gaseous VF5⁺, doublet, cation of: vanadium pentafluoride by ωB97X-D3(BJ) => shortest V–F bond length (central atom to ligand) 1.646 Å, largest V–F separation between centre and ligand 2.819 Å, smallest angle between two V–F bonds at the same V atom 71 degrees, maximum F-V-F angle 179 degrees